Simulation summary

Calculations on the (010) facet of Hf₂TiCN₂ (Imm2) (9.0 Å thick) with DFT (r2SCAN) yield a workfunction of 2.66 eV.

With DFT (r2SCAN), we obtain for a Ti substitutional on Nb in hexagonal NbB₂ (sublattice concentration 1/8) a density of states within about 0.4 eV of the Fermi energy of 0.308 states/eV per atom.

Calculations on CsRbSnCl₆ (F4̄3m) with DFT (PBE) yield a volume of 33.3 Å³/atom.

Calculations on the (110) facet of β-ZrSi (10.5 Å thick) with DFT (PBEsol) yield a surface energy per unit area of 2.63 J/m2.